DFT results

- Mn2Pd3O8 in C2/m: r2SCAN + SOC orbital moment of Mn with magnetisation in the [1 0 0.63] direction -0.003 Bohr magnetons, orbital moment μL of Mn for b-axis magnetisation -0.002 Bohr magnetons
- LaMn2Si2 in I4/mmm: r2SCAN + SOC m_orb(Mn) for M ∥ c 0.007 Bohr magnetons, Mn orbital moment for magnetization along the a axis 0.010 Bohr magnetons